DFT results

[r2SCAN+rVV10] H-saturated Si(100)-2×1 (two H per dimer, one on each Si), band of the bend of SiH bonded to three Si (4 modes per cell) at the reacting site before the step Si-H* + SiMe3Cl → Si-SiMe3* + HCl, A_cell = 1.2 nm²: harmonic vibrational frequency of the band's lowest mode = 613 1/cm, highest harmonic frequency in the band = 621 1/cm